DFT results

Compound & Symmetry & System & Theory & Remark & Result & experimental value \\
\hline
CsBrCl6 & C2/m & - & RS-DDH & - & theoretical smallest direct gap 3.847 eV & - \\
tetragonal O4 Se1 Zn1 & No. 88 & [100] axis strained by +1.5%, remaining dimensions unchanged & r2SCAN+D3(BJ) & - & theoretical smallest direct gap 2.989 eV & - \\
In3AlGaPAs4 & C2 & -3% biaxial strain in the (100) plane & HSE06 & doubtful: the cell may not be fully relaxed & theoretical smallest direct gap 1.259 eV; energy relative to the unstrained cell 17.23 meV/atom & - \\
rhombohedral Ag2 Cl6 Sn1 & No. 148 & (0001) plane strained biaxially by -1% & r2SCAN+D3(BJ) & - & theoretical smallest direct gap 2.299 eV & - \\
monoclinic As4 S3 Te3 & No. 8 & (001) plane strained biaxially by +1.2% & HSE06+D3 & - & theoretical smallest direct gap 1.330 eV; hole mass (harmonic mean over directions) 0.682 m_e; energy relative to the unstrained cell 1.260 meV/atom; mean in-plane stress, positive in tension 0.701 GPa & - \\
monoclinic Sb3 Sc1 Se4 Te2 & No. 8 & - & LDA & - & theoretical smallest direct gap 0.587 eV & - \\
monoclinic Ga1 N6 Sc3 Y2 & No. 6 & - & B1WC & - & theoretical smallest direct gap 1.269 eV & - \\
Mg8TiSi3O16 & Pm & - & DD-r2SCANH & - & theoretical smallest direct gap 8.340 eV; median energy of the optical transitions 15.59 eV & - \\
C-type Y₂O₃ & - & - & HSE06@PBE & - & theoretical smallest direct gap 5.732 eV & band gap = 5.6 eV (approximate value) \\
hexagonal Si1 Sn1 & No. 186 & (0001) plane strained biaxially by +2% & r2SCAN & doubtful: the gap is so narrow that the bands may be crossed or inverted & theoretical smallest direct gap 0.130 eV & - \\
monoclinic C2 I4 O2 Pt2 & No. 15 & (010) plane strained biaxially by +0.8% & sX-LDA & - & theoretical smallest direct gap 2.143 eV & - \\
orthorhombic Ga2 P1 Sb1 & No. 26 & lattice fixed to that of Al₂PSb & HSE06 & - & theoretical smallest direct gap 0.836 eV & - \\